DFT results

Cu2TlAlSeS3 in P1; r2SCAN meta-GGA; lowest optical phonon at the zone centre (negative if imaginary): 61.74 cm⁻¹
L12 Fe₃Ge; DFT (PBEsol); lowest optical phonon at the zone centre (negative if imaginary): 173.9 cm⁻¹
Cd3HgTe4 in P-43m; PET-MAD-S 1.6 (machine-learned potential); lowest optical phonon at the zone centre (negative if imaginary): 15.00 cm⁻¹; mean lattice thermal conductivity at 300 K: 1.738 W/(m K); mean lattice thermal conductivity at 300 K with a single isotope of each element: 1.746 W/(m K)
TaMoSi₂As₂ in #99; PET-OMAD-S (machine-learned potential); lowest optical phonon at the zone centre (negative if imaginary): 114.7 cm⁻¹
Zr₂Fe₂Al in #71, under uniaxial strain of +3% in the [100] direction; SevenNet-l3i5 (machine-learned potential); lowest optical phonon at the zone centre (negative if imaginary): 133.0 cm⁻¹
LaAlGa₂O₆ in #148; DFT (PBEsol); lowest optical phonon at the zone centre (negative if imaginary): 99.92 cm⁻¹; mean electronic relative permittivity: 3.809; long-wavelength refractive index (mean over directions): 1.952; birefringence (extraordinary less ordinary index): 0.050
Sc3FeO in Pm-3m, -0.5% biaxial strain in the (111) plane; DFT (PBEsol); lowest optical phonon at the zone centre (negative if imaginary): 111.8 cm⁻¹
In₂SbAsS₆ in #31; r2SCAN meta-GGA; lowest optical phonon at the zone centre (negative if imaginary): 16.14 cm⁻¹; mean electronic relative permittivity: 7.397; long-wavelength refractive index (mean over directions): 2.720
Rh₂CdIn₃ in #69; r2SCAN meta-GGA; lowest optical phonon at the zone centre (negative if imaginary): 33.17 cm⁻¹
Y₂Ni₂Ga in #71; PET-OMat-S (machine-learned potential); lowest optical phonon at the zone centre (negative if imaginary): 117.6 cm⁻¹
HgTlAlSeTe₃ in #1; PET-OMAD-S (machine-learned potential); lowest optical phonon at the zone centre (negative if imaginary): 34.81 cm⁻¹
ordered Cd₀.₆Zn₀.₄Se₀.₄Te₀.₆ in #160, +1.5% (0001) biaxial strain, out-of-plane dimension fixed; Stillinger-Weber (force field); lowest optical phonon at the zone centre (negative if imaginary): 34.32 cm⁻¹
ordered Si₀.₅Ge₀.₁₂₅Sn₀.₃₇₅ in #25, -0.8% (010) biaxial strain; MACE-MPA-0 (machine-learned potential); lowest optical phonon at the zone centre (negative if imaginary): 63.52 cm⁻¹
AlBAsSb in #160; SevenNet-0 (machine-learned potential) (remark: doubtful: it relaxed to a cell whose proportions differ from the given one's by over 8%); lowest optical phonon at the zone centre (negative if imaginary): 70.59 cm⁻¹
Hf₂Mo in #63, under uniaxial strain of -1% in the [010] direction; DFT (PBEsol); lowest optical phonon at the zone centre (negative if imaginary): 69.24 cm⁻¹
chalcopyrite AgGaTe₂, +1.5% (110) biaxial strain; HSE06 hybrid DFT; lowest optical phonon at the zone centre (negative if imaginary): 34.27 cm⁻¹